Task: estimate the DD-PBE0 on HSE06 geometries result for Ti on Zr's site next to interstitial O in monoclinic ZrO2 in P21/c (charge -1, spin 1/2, about C1 symmetry, nucleus: Ti with 7 O at 1.84 to 2.61 Å, part of the defect, 3.64 Å from the atom with the most spin) (remark: this charge is never the stable one).
Answer: Voronoi spin population of the atom -0.001 electrons

Task: estimate the HSE06 result for a vacancy on the Si site near the Al₂O₃-on-4H-SiC(0001) interface (0.8 Å into 4H-SiC from interface 1, the Si face (0001) against Al₂O₃, site bonded to 3 C + 1 O) (remark: one site in one model; a metastable level; includes a wider rearrangement of the stack; a broken-symmetry spin state; this method missed its lab check).
Answer: position of the -1/-2 charge transition level relative to the valence-band maximum of 4H-SiC 1.81 eV, thermodynamic charge-transition level ε(-1/-2) below the conduction-band minimum of 4H-SiC 1.33 eV, E_t − E_v (-1/-2), a-Al₂O₃ 3.41 eV and trap depth below the conduction band of amorphous Al₂O₃, -1/-2 transition 2.03 eV

Q: What does rev-vdW-DF2 give for the band of the Hf-O stretch of OH bonded to three Hf (the lower in wavenumber of 2 such; one mode per cell) at the reacting site before the step O-H* + O-HfCl3* → (O)2HfCl2* + HCl (earlier: HfCl4 binds at O-H and loses Cl as HCl; one surface proton had also moved) on hydroxylated monoclinic HfO₂(001) (bridging OH density 7.6 nm⁻²) (cell covering 1.1 square nanometres)?
A: The d_avg of the bonds involved in the stretching mode is 2.234 Å.

Task: estimate the r2SCAN result for a Ga atom (bonded to 5 O; to 4 O without the defect; 3.77 Å from the defect) at an O vacancy (charge 0; the missing O was bonded to 2 Ga and 1 Zn; nearest metals Ga at 1.3 Å, Zn at 1.8 Å, Ga at 2.4 Å, Ga at 2.9 Å and Zn at 3.5 Å) in amorphous gallium-zinc oxide (5:1 Ga:Zn) (remark: such values missed their lab check; a learned potential made the glass).
Answer: ⁷¹Ga NMR quadrupolar coupling parameter C_Q 14.2 MHz and quadrupolar asymmetry 0.84

Q: What does r2SCAN+rVV10//rev-vdW-DF2 give for Al(dmap)(CH3)2 adsorbed on Al-terminated Ni2Al3(10-11) (dmap: 1-dimethylamino-2-propoxide) (remark: the same calculation in rev-vdW-DF2 missed its lab check)?
A: The adsorption energy E_ads (negative = bound) is -1.64 eV and the formation energy relative to Al(s), CH₄(g), H₂O(g), NH₃(g) and H₂(g) is 3.15 eV.

Task: estimate the r2SCAN+rVV10 result for one N2 molecule in amorphous SiOₓ with x = 1.5 (modelled as Si44O66) (at one cell's lowest site, centred 3.05 Å from the nearest atom of the undisturbed glass, closest contact N to O 2.95 Å, at rest) (remark: the glass is a bond-switching model).
Answer: highest harmonic normal-mode frequency of the gas species with the glass network fixed 2500 1/cm, 2nd highest harmonic frequency of the guest (host atoms fixed) 140 1/cm, 3rd highest harmonic normal-mode frequency of the gas species with the glass network fixed 110 1/cm, 4th highest harmonic eigenfrequency of the guest with the glass immobilised 100 1/cm, 5th highest harmonic eigenfrequency of the guest with the glass immobilised 90 1/cm and 6th highest harmonic eigenfrequency of the guest with the glass immobilised 50 1/cm

Task: estimate the PBEsol result for V segregant at the Ti-terminated Ru(0001)/TiN(111) coincidence interface (one impurity atom per 1.01 nm², near-coincidence match of 16:13 surface cells, in-plane rotation 13.9°, misfit accommodated by straining TiN 0.3% and 0.3%) (remark: the same calculation in r2SCAN missed its lab check; an idealized interface, with no sites tried inside the TiN; the conductor would break within itself first).
Answer: change in ideal work of separation per segregant atom, Rice-Wang thermodynamic model, segregant on the TiN fracture surface (negative if embrittling) 2.10 eV

Q: What does LC-ωPBE-D3(BJ)/SMD//B3LYP-D4 give for the cleavage of the Ta–O bond by aqueous OH⁻ in the TaO(OH)₂-OTaO(OH)₂ cluster model of Ta₂O₅ (microsolvated by 3 additional H2O, c(etchant) = 1 mol/L, bond hydrolysis) (remark: this method missed its lab check; the metal has fewer neighbors than in many solids, so may react far more easily than its film; the metal may hold too few waters; ωB97M-V's barriers on metals are below measured ones; forms with a further bridge, which can be much lower, were left out)?
A: The overall free-energy barrier ΔG‡ (25 °C, largest climb from the reactants or any earlier minimum) is 52.8 kJ mol⁻¹ and the log₁₀(k_TST/s⁻¹) per bond (25 °C, [etchant] = 1 M) is 3.5.

Task: estimate the r2SCAN+rVV10//rev-vdW-DF2 result for the surface reaction SiCl₄_ad → SiCl₃_ad + Cl_ad on Si-terminated Mo₃Si(110) in the presence of 8.9 coadsorbed C per nm² (1.35 nm² of surface per periodic cell) (remark: the same calculation in rev-vdW-DF2 missed its lab check on clean surfaces' barriers; the surface itself rearranges; may include a further rebuilding of the surface; a lower path may have been missed).
Answer: activation barrier relative to the adsorbed reactant 0.62 eV and apparent activation energy relative to the gas-phase reactant 0.13 eV

Q: What does PBE0-D3(BJ)//ωB97X-D3(BJ) give for gaseous Ni(CH2CHCH2)Br?
A: The E(triplet) − E(singlet) is 22.7 kJ mol⁻¹.

Q: What does PBEsol give for the band of the antisymmetric deformation of CH3 bonded to Zn (2 modes per cell) at the reacting site after the step Zn(CH3)2(g) + H* → ZnCH3* + CH4(g) (at a surface P atom; with one H on each dimer) on H-terminated In₀.₅Ga₀.₅P(001)-(2×2) (cell covering 1.3 square nanometres) (remark: not checked against measurements; the product may have lower forms)?
A: The infrared intensity per cell for polarization perpendicular to the surface is 0.1 km/mol.

Q: What does rev-vdW-DF2 give for the band of the C-H stretch of CH3 bonded to In and Mo (the lower in wavenumber of 2 such; one mode per cell) at the reacting site after the step InMe3 → InMe2* + Me* on bare Mo(110) (1.1 nm² cell) (remark: the product may have lower forms)?
A: The d_avg of the bonds involved in the stretching mode is 1.143 Å.